calcite-type vanadium borate, start: r²SCAN+U by spin-polarised G0W0 from r²SCAN+U (with PBEsol+U's spin-orbit coupling added) -> E$_{g}$ (G0W0+SOC, starting from r2SCAN+U) 2.38 eV, CBM spin splitting (G0W0+SOC, r²SCAN+U starting point) 1.20 eV, separation between the conduction band edge and the lowest unoccupied d state (G0W0+SOC, r2SCAN+U starting point) 0.00 eV